Simulation summary

Q: What does RPBE//r²SCAN+rVV10 give for the reaction OH(surface) + 1/2 Cl2(g) → Cl(surface) + 1/2 O2(g) + 1/2 H2(g) on OH-terminated a-Al2O3 (rearranged) after substitution of Cl for 3.6 OH per nm² (in-plane supercell area: 1.11 nm2) (remark: not checked against measurements; a rebuilt layer, which a real surface needn't reach; one patch of a glass that a learned potential made)?
A: The cumulative average reaction energy up to this coverage, starting from zero is 1.34 eV.

Q: What does HSE06//r²SCAN+rVV10 give for the reaction H(surface) + HI(g) → I(surface) + H2(g) on Si(111), with one H on each top Si atom, after replacing 2.6 H per nm² by I (1.15 nm² cell) (remark: r2SCAN+rVV10 missed its lab check on metals)?
A: The cumulative average reaction energy up to this coverage, starting from zero is -0.74 eV and the ΔE_r averaged over the coverage interval starting at 0.9 nm⁻² and ending at this coverage is -0.73 eV.

Q: What does r²SCAN+rVV10 give for the reaction HF(g) → HF(surface, split or whole) on hydroxylated bixbyite In2O3(111) (3.4 bridging OH/nm²) after adsorption of 0.6 HF/nm² (in-plane supercell area: 1.78 nm2) (remark: not checked against measurements)?
A: The cumulative average reaction energy up to this coverage, starting from zero is -1.62 eV.

Task: estimate the RPBE//r²SCAN+rVV10 result for the reaction Cl(g) → Cl(surface) on clean Pt(110) surface after uptake of 4.6 Cl atoms/nm² (in-plane supercell area: 0.87 nm2) (remark: r2SCAN+rVV10 missed its lab check; its electronic state is in doubt; r2SCAN+rVV10's magnetism here may be an artefact).
Answer: cumulative average reaction energy up to this coverage, starting from zero -2.86 eV

Q: What does r²SCAN+rVV10 give for the reaction NH2(surface) + HCl(g) → Cl(surface) + NH3(g) on rearranged form of amorphous Si3N4 with NH2 and NH, after replacing 3.4 NH2 per nm² by Cl (1.16 nm² cell) (remark: not checked against measurements; a rebuilt layer, which a real surface needn't reach; its edge-sharing tetrahedra may be unusually reactive; one patch of a glass that a learned potential made)?
A: The cumulative average reaction energy up to this coverage, starting from zero is -0.37 eV and the ΔE_r averaged over the coverage interval starting at 2.6 nm⁻² and ending at this coverage is -0.18 eV.

Task: estimate the r²SCAN+rVV10 result for the reaction 1/2 H2(g) → H(surface) on initially bare NiAl(110), after adsorbing 1.1 H per nm² (0.92 nm² cell) (remark: this method missed its lab check).
Answer: cumulative average reaction energy up to this coverage, starting from zero -0.44 eV

Task: estimate the rev-vdW-DF2//r²SCAN+rVV10 result for the reaction O(g) → O(surface) on clean Cu(111) surface after uptake of 18.2 O atoms/nm² (in-plane supercell area: 0.66 nm2) (remark: r2SCAN+rVV10 missed its lab check; a rebuilt layer, which a real surface needn't reach; r2SCAN+rVV10's magnetism here may be an artefact).
Answer: cumulative average reaction energy up to this coverage, starting from zero -4.46 eV

Task: estimate the RPBE//r²SCAN+rVV10 result for the reaction O(surface) + 2 HCl(g) → 2 Cl(surface) + H2O(g) on pristine rutile TiO2(110) after substitution of 2 Cl for each of 7.8 O/nm² (in-plane supercell area: 1.15 nm2) (remark: not checked against measurements; a rebuilt layer, which a real surface needn't reach; sensitive to the slab's thickness).
Answer: cumulative average reaction energy up to this coverage, starting from zero 0.26 eV and ΔE_r averaged over the coverage interval starting at 5.2 nm⁻² and ending at this coverage 0.90 eV

Q: What does rev-vdW-DF2//r²SCAN+rVV10 give for the reaction 1/2 Br2(g) → Br(surface) on initially bare Al(111), after adsorbing 3.6 Br per nm² (0.83 nm² cell) (remark: r2SCAN+rVV10 missed its lab check)?
A: The cumulative average reaction energy up to this coverage, starting from zero is -1.75 eV and the ΔE_r averaged over the coverage interval starting at 1.2 nm⁻² and ending at this coverage is -1.73 eV.

Task: estimate the r²SCAN+rVV10 result for the reaction HBr(g) → HBr(surface, split or whole) on initially clean, siloxane-terminated α-quartz SiO2(0001) surface after adsorption of 2.8 HBr molecules per nm² (in-plane supercell area: 1.44 nm2) (remark: not checked against measurements; a rebuilt layer, which a real surface needn't reach).
Answer: cumulative average reaction energy up to this coverage, starting from zero -0.61 eV and ΔE_r averaged over the coverage interval starting at 1.4 nm⁻² and ending at this coverage -0.46 eV

Q: What does rev-vdW-DF2//r²SCAN+rVV10 give for the reaction 1/2 Cl2(g) → Cl(surface) on clean Pd(110) surface after uptake of 9.3 Cl atoms/nm² (in-plane supercell area: 0.86 nm2) (remark: r2SCAN+rVV10 missed its lab check; a rebuilt layer, which a real surface needn't reach; its electronic state is in doubt; r2SCAN+rVV10's magnetism here may be an artefact)?
A: The cumulative average reaction energy up to this coverage, starting from zero is -1.53 eV and the ΔE_r averaged over the coverage interval starting at 7.0 nm⁻² and ending at this coverage is -0.83 eV.

Q: What does r²SCAN+rVV10 give for the reaction HCl(g) → Cl(surface) + 1/2 H2(g) on clean Ni(111) surface after uptake of 19.2 Cl atoms/nm² (in-plane supercell area: 0.62 nm2) (remark: this method missed its lab check; a lower structure may exist; a rebuilt layer, which a real surface needn't reach)?
A: The cumulative average reaction energy up to this coverage, starting from zero is -0.63 eV.

Q: What does HSE06//r²SCAN+rVV10 give for the reaction 1/2 H2(g) → H(surface) on H-covered Ge(100) at 12.5 H atoms/nm², starting from the clean p(2×2) buckled-dimer surface (in-plane supercell area: 1.28 nm2) (remark: r2SCAN+rVV10 missed its lab check on metals; a rebuilt layer, which a real surface needn't reach)?
A: The cumulative average reaction energy up to this coverage, starting from zero is -0.28 eV and the ΔE_r averaged over the coverage interval starting at 9.4 nm⁻² and ending at this coverage is 0.16 eV.

Q: What does rev-vdW-DF2//r²SCAN+rVV10 give for the reaction 1/2 H2(g) → H(surface) on H/AlN(10-10) with 4.3 H atoms nm⁻² adsorbed on the originally clean surface (in-plane supercell area: 0.93 nm2) (remark: not checked against measurements)?
A: The cumulative average reaction energy up to this coverage, starting from zero is -0.87 eV and the ΔE_r averaged over the coverage interval starting at 2.2 nm⁻² and ending at this coverage is -0.96 eV.

Task: estimate the HSE06//r²SCAN+rVV10 result for the reaction O(surface) + H2S(g) → S(surface) + H2O(g) on initially clean monoclinic HfO2(-111) with 0.8 O atoms per nm² replaced by S (in-plane supercell area: 1.31 nm2) (remark: not checked against measurements).
Answer: cumulative average reaction energy up to this coverage, starting from zero -0.51 eV

Task: estimate the RPBE//r²SCAN+rVV10 result for the reaction 1/2 F2(g) → F(surface) on clean Ir(111) surface after uptake of 7.9 F atoms/nm² (in-plane supercell area: 0.76 nm2) (remark: r2SCAN+rVV10 missed its lab check).
Answer: cumulative average reaction energy up to this coverage, starting from zero -2.09 eV and ΔE_r averaged over the coverage interval starting at 5.2 nm⁻² and ending at this coverage -2.02 eV

Task: estimate the r²SCAN+rVV10 result for the reaction O(surface) + Br2(g) → 2 Br(surface) + 1/2 O2(g) on Br-substituted, initially bare wurtzite ZnO(10-10) (1.5 O nm⁻² removed, 2 Br added per O removed) (in-plane supercell area: 1.34 nm2) (remark: not checked against measurements).
Answer: cumulative average reaction energy up to this coverage, starting from zero -1.36 eV

Task: estimate the RPBE//r²SCAN+rVV10 result for the reaction I(g) → I(surface) on I/RuAl(110) with 1.0 I atoms nm⁻² adsorbed on the originally clean surface (in-plane supercell area: 1.00 nm2) (remark: r2SCAN+rVV10 missed its lab check; its electronic state is in doubt; r2SCAN+rVV10's magnetism here may be an artefact).
Answer: cumulative average reaction energy up to this coverage, starting from zero -2.65 eV

Q: What does r²SCAN+rVV10 give for the reaction 1/2 H2(g) → H(surface) on initially bare NiSi(010), in the setting Pnma, whose b is the shortest axis, after adsorbing 10.6 H per nm² (1.13 nm² cell) (remark: not checked against measurements; a rebuilt layer, which a real surface needn't reach; the starting surface has a lower form)?
A: The cumulative average reaction energy up to this coverage, starting from zero is -0.46 eV and the ΔE_r averaged over the coverage interval starting at 7.1 nm⁻² and ending at this coverage is -0.27 eV.

Q: What does r²SCAN+rVV10 give for the reaction HF(g) → HF(surface, split or whole) on hydroxylated bixbyite Y2O3(111) (3.1 bridging OH/nm²) after adsorption of 2.1 HF/nm² (in-plane supercell area: 1.94 nm2) (remark: not checked against measurements)?
A: The cumulative average reaction energy up to this coverage, starting from zero is -2.46 eV and the ΔE_r averaged over the coverage interval starting at 1.0 nm⁻² and ending at this coverage is -2.51 eV.

Q: What does rev-vdW-DF2//r²SCAN+rVV10 give for the reaction OH(surface) + 1/2 Cl2(g) → Cl(surface) + 1/2 O2(g) + 1/2 H2(g) on GaN(0001) with 75% of the surface Ga atoms terminated by OH and 25% by H2O, after replacement of 8.6 OH/nm² with Cl (in-plane supercell area: 1.05 nm2) (remark: not checked against measurements; a rebuilt layer, which a real surface needn't reach; the polar slab has an unscreened field; the starting surface has a lower form)?
A: The cumulative average reaction energy up to this coverage, starting from zero is 1.32 eV.

Q: What does r²SCAN+rVV10 give for the reaction 1/2 Br2(g) → Br(surface) on initially bare Si0.5Ge0.5(100), with buckled dimers (p(2×2)), after adsorbing 4.9 Br per nm² (in-plane supercell area: 1.23 nm2) (remark: this method missed its lab check on metals; one random arrangement of the alloy)?
A: The cumulative average reaction energy up to this coverage, starting from zero is -2.21 eV and the ΔE_r averaged over the coverage interval starting at 3.3 nm⁻² and ending at this coverage is -2.12 eV.

Q: What does RPBE//r²SCAN+rVV10 give for the reaction HF(g) → HF(surface, split or whole) on hydroxylated rutile SnO2(110), with 4.7 terminal OH and 4.7 bridging OH per nm², after adsorbing 1.6 HF per nm² (in-plane supercell area: 1.29 nm2) (remark: not checked against measurements; sensitive to the slab's thickness)?
A: The cumulative average reaction energy up to this coverage, starting from zero is -0.67 eV and the ΔE_r averaged over the coverage interval starting at 0.8 nm⁻² and ending at this coverage is -0.76 eV.

Q: What does rev-vdW-DF2//r²SCAN+rVV10 give for the reaction N(surface) + H2O(g) + 1/2 H2(g) → O(surface) + NH3(g) on initially clean TiN(100) after O-for-N substitution at 11.2 nm⁻² (in-plane supercell area: 0.71 nm2) (remark: not checked against measurements; the slab may be too thin)?
A: The cumulative average reaction energy up to this coverage, starting from zero is -0.15 eV and the ΔE_r averaged over the coverage interval starting at 8.4 nm⁻² and ending at this coverage is 0.21 eV.

Task: estimate the HSE06//r²SCAN+rVV10 result for the reaction OH(surface) + 1/2 F2(g) → F(surface) + 1/2 O2(g) + 1/2 H2(g) on rearranged form of hydroxylated hexagonal La2O3(0001), with OH, after replacing 2.5 OH per nm² by F (1.20 nm² cell) (remark: not checked against measurements).
Answer: cumulative average reaction energy up to this coverage, starting from zero -1.22 eV

Task: estimate the rev-vdW-DF2//r²SCAN+rVV10 result for the reaction H2O(g) → O(surface) + H2(g) on 4H-SiC(0001), with one H on each top Si atom, after adsorbing 2.0 O per nm² (in-plane supercell area: 0.98 nm2) (remark: r2SCAN+rVV10 missed its lab check on metals; a rebuilt layer, which a real surface needn't reach; on the hexagonally stacked one of this polytype's two terraces).
Answer: cumulative average reaction energy up to this coverage, starting from zero -0.97 eV

Q: What does r²SCAN+rVV10 give for the reaction HF(g) → F(surface) + 1/2 H2(g) on clean Mo(100) surface after uptake of 20.2 F atoms/nm² (in-plane supercell area: 0.79 nm2) (remark: this method missed its lab check; a rebuilt layer, which a real surface needn't reach; r2SCAN+rVV10's magnetism here may be an artefact)?
A: The cumulative average reaction energy up to this coverage, starting from zero is -1.14 eV.

Q: What does rev-vdW-DF2//r²SCAN+rVV10 give for the reaction 1/2 H2(g) → H(surface) on clean W(110) surface after uptake of 4.7 H atoms/nm² (in-plane supercell area: 0.85 nm2) (remark: r2SCAN+rVV10 missed its lab check)?
A: The cumulative average reaction energy up to this coverage, starting from zero is -0.73 eV and the ΔE_r averaged over the coverage interval starting at 3.5 nm⁻² and ending at this coverage is -0.70 eV.

Q: What does r²SCAN+rVV10 give for the reaction HF(g) → F(surface) + 1/2 H2(g) on originally adsorbate-free diamond(100) with rows of non-buckled dimers in 2×1 order, with 23.7 F nm⁻² added by adsorption (in-plane supercell area: 1.01 nm2) (remark: this method missed its lab check on metals; a rebuilt layer, which a real surface needn't reach; r2SCAN+rVV10's magnetism here may be an artefact)?
A: The cumulative average reaction energy up to this coverage, starting from zero is -0.31 eV.

Q: What does rev-vdW-DF2//r²SCAN+rVV10 give for the reaction O(surface) + Cl2(g) → 2 Cl(surface) + 1/2 O2(g) on NiO(100) from a bare start, with 5.8 O per nm² substituted, each by 2 Cl (in-plane supercell area: 1.38 nm2) (remark: not checked against measurements; a rebuilt layer, which a real surface needn't reach)?
A: The cumulative average reaction energy up to this coverage, starting from zero is -0.91 eV.

Q: What does rev-vdW-DF2//r²SCAN+rVV10 give for the reaction O(surface) + H2S(g) → S(surface) + H2O(g) on originally bare a-InGaZnO4 slab with 12.0 S atoms/nm² substituted on O sites (in-plane supercell area: 1.16 nm2) (remark: not checked against measurements; a rebuilt layer, which a real surface needn't reach; one patch of a glass that a learned potential made; the slab may be too thin)?
A: The cumulative average reaction energy up to this coverage, starting from zero is -0.83 eV and the ΔE_r averaged over the coverage interval starting at 7.7 nm⁻² and ending at this coverage is -0.58 eV.

Task: estimate the rev-vdW-DF2//r²SCAN+rVV10 result for the reaction HCl(g) → Cl(surface) + 1/2 H2(g) on (100) face of cubic TaN carrying 15.6 adsorbed chlorine atoms per nm², with no adsorbates beforehand (in-plane supercell area: 0.77 nm2) (remark: not checked against measurements; a rebuilt layer, which a real surface needn't reach; r2SCAN+rVV10's magnetism here may be an artefact; the slab may be too thin; the starting surface has a lower form).
Answer: cumulative average reaction energy up to this coverage, starting from zero -1.29 eV